crystal, space group, case, method, remark, result
"Zn,W-codoped polar orthorhombic Hf₀.₅Zr₀.₅O₂ (Pca2₁) with 6.25% Zn and 6.25% W on the cation sites", -, "zero stress, one Hf₁₄Zr₁₄Zn₂W₂O₆₄ special quasirandom structure (SQS)", r2SCAN+rVV10, -, mean static permittivity (at fixed strain) 24.3; static permittivity along the long axis a (at fixed strain) 21.0; static permittivity along b (at fixed strain) 26.4; static permittivity along the polar axis c (at fixed strain) 25.4
Si at the Σ5 (210)[001] symmetric tilt grain boundary in fcc Al, -, "substituting for Al, 5.61 solute atoms per nm²", LAK + Landauer transport, the same calculation in r2SCAN missed its lab check on pure metals' clean boundaries; the solute changed the boundary's structure; may not be converged, specific resistance added to the clean boundary's -0.007 fΩ m²; specific resistance 0.443 fΩ m²; mean electron reflection probability 38.0 %; Landauer conductance per area 0.8581 ×10¹⁵ S/m²
amorphous In-Ga mixed oxide with a molar In-to-Ga ratio of 1:2, -, "Ga atom (neighbours O at 1.81, 1.85 and 1.87 Å; H at 1.59 Å; nearest metal In at 3.35 Å; 1.59 Å from the defect) at an O vacancy holding one H (charge -1; as H on metal; the missing O was bonded to 3 Ga; nearest metals Ga at 1.6 Å, Ga at 2.1 Å, Ga at 2.9 Å, In at 3.1 Å and In at 3.4 Å)", HSE06 on r2SCAN geometries, "such values missed their lab check; a learned potential made the glass; metals trap two of the electrons, and in HSE06 such forms are almost never as stable as charge +1; includes a lasting rearrangement of the glass", quadrupole coupling C_Q of ⁷¹Ga 19.0 MHz; field-gradient asymmetry η 0.53
"hydroxylated bixbyite In2O3(111), with 3.4 bridging OH per nm²", -, "etch step *In + *OH + HF(g) + HF(g) → *In-F + HF(g) + H2O(g) (HF turning OH into H2O, with a second HF as the proton's relay), 1.78 nm² cell", RPBE//r2SCAN+rVV10, not checked against measurements; a barrierless path may exist; a higher saddle may lie on the way; includes a rearrangement after desorption; the saddle covers only a later part of the step; the saddle may be that of another motion, "overall barrier (largest rise from any state to a later one, desorption included) 0.81 eV"
wurtzite aluminium nitride, -, "defect pair of substitutional magnesium on the aluminum site and substitutional zinc on the aluminum site (Mg_Al–Zn_Al), lowest-energy configuration for each charge state", HSE06, the spin is unsure; not checked against measurements, "lowest principal value of the elastic dipole (positive if it expands the crystal) (charge +1, Fermi level at the valence band top) 9.9 eV; middle principal value of the elastic dipole (positive if it expands the crystal) (charge +1, Fermi level at the valence band top) 13.1 eV; highest principal value of the elastic dipole (positive if it expands the crystal) (charge +1, Fermi level at the valence band top) 15.0 eV"
intermetallic Ni₂Al₃, P3̄m1, "niobium diffusion via vacancies, occupying the Al lattice site, associated with a missing Al atom", optB86b-vdW on r2SCAN geometries, not checked against measurements; a lower resting form in this method isn't counted; a structure wasn't relaxed in its final electronic state; an upper bound; activation energies built on it missed their lab check, migration barrier (within the (001) plane) 0.75 eV; upper bound on the migration barrier (in all three dimensions) 1.10 eV; top of the highest hop in which the guest moves (above the lowest guest-vacancy pair) 0.75 eV
"rearranged amorphous InGaZnO₄ with OH, then modified by adding 0.9 HF per nm²", -, "recoil ejection of F from the surface, single recoil event of 5.699 eV, F knocked outward at 0° to the surface normal, starting 0.22 Å below the highest atom, 1 F-Ga bond to the substrate, 1.16 nm² supercell at 0 K", r2SCAN molecular dynamics, the fragment may still share charge with the slab where its flight was stopped; a learned potential made the glass, magnetic moment within the F's atomic spheres (at 7.27 fs) 0.00 μB; magnetic moment within the F's atomic spheres (at 15.44 fs) 0.00 μB; magnetic moment within the F's atomic spheres (at 24.42 fs) 0.00 μB; magnetic moment within the F's atomic spheres (at 33.42 fs) 0.00 μB; magnetic moment within the F's atomic spheres (at 45.42 fs) 0.28 μB; magnetic moment within the F's atomic spheres (at 57.42 fs) 0.36 μB
bare monoclinic HfO2(001), -, "C atom (in C4H10Al; bonded to 3 H and C; one of 2 alike) of reacted AlEt3 (split into C4H10Al (on Hf and O) and C2H5 (on Hf)), coverage 0.95 per nm²", HSE06 ΔSCF on r2SCAN+rVV10 geometries, "its lab check passed, but had no case like this; the surface is metastable, as it has a lower form; other products may be lower", "core-level C 1s binding energy (from the vacuum level of the adsorbate-free surface, calibrated to one measured line) 289.74 eV"
reaction C6H6* → cyclo[CCHCHCHCHCH]* + H* on Mo/Si-terminated tetragonal MoSi2(110), -, -, harmonic transition-state theory on optB88-vdW//rev-vdW-DF2, the same calculation in rev-vdW-DF2 missed its lab check on barriers, "log10 of the forward rate constant in s⁻¹ (200 °C) 3.9; log10 of the forward rate constant in s⁻¹ (300 °C) 5.3; log10 of the forward rate constant in s⁻¹ (400 °C) 6.2; log10 of the backward rate constant in s⁻¹ (300 °C, per site at unit coverages) 7.0; log10 of the reaction probability per collision from the gas (300 °C) -3.4"
"near-interface Ge dangling bond backed by three Ge, GeO₂ on Ge(001)", -, "1.5 Å into the Ge from interface 2, total charge 0, reaction: Ge• + HCl → Ge-Cl + H", LC-ωPBE, "one path at one site in one model; the released atom ends up bonded, not free; an end point may not be fully relaxed; the path dips below its start; the reactants have a lower arrangement; not checked against measurements", energy of the initial state relative to the neutral dangling bond alone and HCl in the gas 1.28 eV
α-cristobalite SiO₂(101) surface with 4.9 single silanol groups per nm², -, "band of the C-H stretch of CH bonded to two C and Ru (the lower in wavenumber of 2 such; 3 modes per cell) at the reacting site after the step Ru(chd)(CO)3 → Ru(chd)(CO)2* + CO (chd = 1,3-cyclohexadiene), slab model with a cell area of 1.6 nm²", rev-vdW-DF2, such values missed their lab check in r2SCAN+rVV10; the product may have lower forms, harmonic wavenumber (intensity-weighted mean) 3041 cm-1
amorphous In-Ga mixed oxide with a molar In-to-Ga ratio of 2:1, -, "In atom (with a share of the trapped electrons; neighbours O at 2.07, 2.19, 2.39, 2.43 and 2.49 Å; nearest metal Ga at 2.71 Å; 2.65 Å from the defect) at interstitial H (charge -1; as a hydroxyl; nearest metals Ga at 2.3 Å, Ga at 2.4 Å, In at 2.6 Å, In at 2.8 Å and Ga at 3.0 Å)", r2SCAN, "such values missed their lab check, which had only other elements; a learned potential made the glass; it may ionize in a larger cell; metals trap two of the electrons, and in HSE06 such forms are almost never as stable as charge +1; includes a lasting rearrangement of the glass", quadrupole coupling C_Q of ¹¹⁵In -405 MHz; field-gradient asymmetry η 0.82
"a-SiOₓ, x = 1.75, with a single Ni interstitial", -, "q = 0 e, averaged over the simulation cells", DD-PBE0 on r2SCAN geometries, not checked against measurements; the glass is a bond-switching model; an electronic state is unsure, barrier to migrate 10 Å from its lowest site 2.35 eV
Ti(CH₃)Cl* → Ti(CH₃)* + Cl* on Si/Ti-terminated Ti₅Si₃(0001), -, -, RPBE//rev-vdW-DF2, this method puts whole depositions too far uphill; the program warned about an electronic state, reaction energy (each species adsorbed separately) -0.29 eV
interstitial H near the interface of HfO2 on Si(001), -, "0.5 Å into the Si from interface 2, the lower (001) face of Si against HfO2, bonded to 1 O at charge +1, bonded to 2 Hf at charge -1", r2SCAN, one site in one model; its depth differs with its charge; the same calculation in HSE06 missed its lab check, effective correlation energy U (charge 0) -2.51 eV
gas-phase abstraction channel Ru(cymene)(chd) + CH₃ → Ru(cyclo[C(CH(CH₂)(CH₃))CHCHC(CH₃)CHCH])(chd) + CH₄, -, "chd: 1,3-cyclohexadiene, cymene: p-cymene", PW6B95-D3(BJ)//ωB97X-D3(BJ), the same calculation in ωB97M-V missed its lab check on transition metals' reaction enthalpies, reaction enthalpy at 298 K -19.3 kJ/mol